MoCu₃S₄ (P4̄3m)
functional: PBEsol+SOC
N(E) within ~0.2 eV of EF: 0.699 states/eV per atom
largest local magnetic moment (spin contribution): 0.502 μ_B
magnitude of the largest atomic orbital magnetic moment: 0.045 μ_B

RuSn₈ (P6̄2m)
functional: SG4
volume: 24.5 Å³ per atom

Ga₂Al₆N₄Sb₃As (Cm), uniaxially strained by +1.5% along [010]
functional: r2SCAN meta-GGA
longest Sb bond length in the first coordination shell: 2.999 Å
average lateral strain: -0.312 %

LuInCr₂O₈ (P3̄m1)
functional: DFT (PBEsol)
volume: 16.7 Å³ per atom